{"compound": "Ni6Ge2Si", "space_group": "P-62m", "method": "PET-OMat-S (machine-learned potential)", "remark": "without LO-TO splitting", "highest optical phonon frequency at Γ [cm⁻¹]": 390}
{"compound": "AlCuPtRh", "space_group": "Pmmm, orthorhombic", "method": "r²SCAN", "remark": "without LO-TO splitting", "highest optical phonon frequency at Γ [cm⁻¹]": 288}